Calculated properties

r2SCAN predicts that intermetallic La2AuSn2 [C2/m] has a closest Au–Sn contact distance of 2.78 angstrom and a closest La–Sn contact distance of 3.31 angstrom.
r2SCAN+U predicts that MgTiSn(PO4)3 [R3c] has a closest P–O contact distance of 1.51 angstrom, a closest Ti–O contact distance of 1.98 angstrom, a closest Sn–O contact distance of 1.99 angstrom and a closest Mg–O contact distance of 2.13 angstrom.
r2SCAN+rVV10 predicts that C14H20CoN18S2 [P-1] has a closest C–H contact distance of 1.07 angstrom, a closest C–N contact distance of 1.18 angstrom, a dNN(N–N) of 1.29 angstrom, a closest C–S contact distance of 1.62 angstrom and a closest Co–N contact distance of 2.05 angstrom.
r2SCAN+rVV10 gives Fr2Sb3 [Fmmm] a dNN(Sb–Sb) of 2.77 angstrom and a closest Fr–Sb contact distance of 4.06 angstrom.
r2SCAN+rVV10 gives (NH4)4(H6TeO6)2(P4O12)·2H2O [P-1] a closest H–O contact distance of 0.98 angstrom, a closest N–H contact distance of 1.03 angstrom, a closest P–O contact distance of 1.48 angstrom and a closest Te–O contact distance of 1.91 angstrom.
r2SCAN predicts that cubic Laves phase UOs2 has a dNN(Os–Os) of 2.66 angstrom and a closest U–Os contact distance of 3.12 angstrom.
r2SCAN predicts that MnGeO [Pmn21] has a closest Ge–O contact distance of 1.93 angstrom and a closest Mn–O contact distance of 2.08 angstrom.
r2SCAN predicts that intermetallic La6YAl2 [C2/m] has a closest Y–Al contact distance of 3.11 angstrom, a closest La–Al contact distance of 3.27 angstrom and a dNN(La–La) of 3.36 angstrom.